Calculated properties

Task: estimate the r²SCAN result for substitutional antimony on the niobium site (SbNb) in K3ZrNb2O9 in P-3m1, No. 164 (1 out of 6).
Answer: lattice constant a 5.734 Å, lattice constant c 7.029 Å, mean distance from the doped site to its 6 nearest neighbours 1.988 Å and change in volume per atom -0.265 %

Task: estimate the r²SCAN result for a (10-10) film of Mo2Zn (film thickness ~12 Å, {211}-oriented with respect to the parent cubic axes, Al in place of the outermost Mo).
Answer: work function 4.64 eV

Task: estimate the MACE-MPA-0 (machine-learned potential) result for K2MgGeSe4 in I-42m.
Answer: formation energy -0.96 eV/atom

Q: What does mBEEF give for a (10-10) film of MgYAl (about 9 Å thick, with La for the outermost Y) (remark: doubtful)?
A: The density of states within about 0.2 eV of the Fermi level is 0.752 states/eV per atom.

Q: What does SevenNet-0 (machine-learned potential) give for La substituting for Ba in BaCaZnSe3 in Cmcm (1 in 6)?
A: The substitution energy is -0.07 eV.

Q: What does PBEsol give for the (11-20) surface of Nb4AgSnC2 in P-6m2 (4.8 Å film)?
A: The work function is 3.99 eV.

Task: estimate the SCAN+rVV10 result for substitutional tantalum on the hafnium site (TaHf) in Hf3Zr3RhSb2 in P31m, No. 157 (1 out of 9) (remark: doubtful: it includes the strain energy of another functional's geometry).
Answer: substitution energy 0.71 eV

Q: What does r²SCAN give for Hf6Zr2C3N5 in Cm, No. 8?
A: The lattice constant a is 5.627 Å, the lattice constant b is 3.249 Å and the lattice constant c is 21.23 Å.

Task: estimate the PET-MAD-S 1.6 (machine-learned potential) result for the (010) Pt3In2Sb surface in Cmcm, No. 63 (slab thickness = 10.6 Å).
Answer: surface energy 0.98 J/m2

Q: What does HSE06 give for Cs2As2P in Fmmm, No. 69?
A: The mean distance from P to its 2 nearest neighbours is 2.266 Å.

Q: What does vdW-DF-cx give for the (101) Zr4TiZn5 surface in P4/mmm, No. 123 (slab thickness = 12.7 Å)?
A: The work function is 3.24 eV.

Task: estimate the HSE06 result for a neutral nitrogen vacancy (VN) in Sr2IrN2 in I4/mmm, No. 139 (25-atom cell, μi = μi(pure element)) (remark: doubtful: it includes the strain energy of another functional's geometry).
Answer: formation energy 2.39 eV

Task: estimate the HSE06 result for neutral interstitial palladium (Pd_{i}) in SrPd2InSi in P4/nmm, No. 129 (30-atom cell, μi = μi(pure element)) (remark: doubtful: it includes the strain energy of another functional's geometry).
Answer: formation energy 0.51 eV

Q: What does r²SCAN give for a neutral iridium-on-tantalum antisite (IrTa) (site 2 of 2) in Ta4Ir5Zn in P4/mmm, No. 123 (40-site supercell)?
A: The density of states within about 0.4 eV of the Fermi level is 0.645 states/eV per atom.

Task: estimate the SCAN+rVV10 result for a neutral arsenic-on-copper antisite (AsCu) in BaCuAsS4 in I-4, No. 82 (28-atom cell, μi = μi(pure element)) (remark: doubtful: it includes the strain energy of another functional's geometry).
Answer: formation energy 0.77 eV

Task: estimate the LDA result for the (100) HfPtPdCu surface in I-4m2, No. 119 (slab thickness = 9.9 Å).
Answer: work function 4.77 eV